{"compound": "Si2N• center near the Si3N4/Si(111) interface", "system": "d_int = 0.8 Å (in a-Si3N4, from interface #1)", "method": "r2SCAN meta-GGA", "remark": "one site in one model; the glass itself may hold the carrier; the same calculation in HSE06 missed its lab check", "transition level above valence band of Si (0/-1) [eV]": 0.11}
{"compound": "O vacancy near the interface of Hf0.5Zr0.5O2 on SiO2 on Si(001)", "system": "2.6 Å into the amorphous SiO2 from interface 3, the second interface of SiO2 with Hf0.5Zr0.5O2, at a site bonded to 1 Hf + 1 Si", "method": "HISS", "remark": "one site in one model; the same calculation in HSE06 missed its lab check", "transition level above valence band of Si (+2/+1) [eV]": 0.48, "transition level above valence band of Si (+1/0) [eV]": 0.58}
{"compound": "an O vacancy near the interface of HfSiO4 on Si(001)", "system": "5.7 Å into the amorphous HfSiO4 from interface 2, the lower (001) face of Si against HfSiO4, at a site bonded to 2 Si", "method": "r2SCAN meta-GGA", "remark": "one site in one model; one charge is only metastable; the same calculation in HSE06 missed its lab check", "transition level above valence band of Si (+1/0) [eV]": -1.08}
{"compound": "near-interface Si dangling bond with two O and one Si back-bonds at SiO2 on Si(110)", "system": "d_int = 1.4 Å (in a-SiO2, from interface #1)", "method": "HSE06 hybrid DFT", "remark": "one site in one model; this method missed its lab check", "transition level above valence band of Si (+1/0) [eV]": 0.62, "transition level below conduction band of Si (+1/0) [eV]": 0.51, "transition level above valence band of amorphous SiO2 (+1/0) [eV]": 4.15, "transition level below conduction band of amorphous SiO2 (+1/0) [eV]": 3.32}
{"compound": "O-vacancy defect near the interface between Si4O5N2 and Si(001)", "system": "within a-Si4O5N2, 1.3 Å beyond interface 2, first shell of 2 Si", "method": "HISS", "remark": "one site in one model; one charge is only metastable; the same calculation in HSE06 missed its lab check", "transition level above valence band of Si (+2/0) [eV]": -0.72, "transition level above valence band of Si (+1/0) [eV]": -1.57}
{"compound": "O-vacancy defect near the interface between Al2O3 and Si(001)", "system": "Al2O3 on the top face of Si(001), site bonded to 3 Al in the amorphous Al2O3, 4.3 Å from interface 1", "method": "HSE06 hybrid DFT", "remark": "one site in one model; one charge is only metastable; includes a wider rearrangement of the stack; not converged with the cell's size; a lower structure may be missing; this method missed its lab check", "transition level above valence band of Si (+2/0) [eV]": 1.47, "transition level below conduction band of Si (+2/0) [eV]": -0.35, "transition level above valence band of amorphous Al2O3 (+2/0) [eV]": 4.01, "transition level below conduction band of amorphous Al2O3 (+2/0) [eV]": 1.43}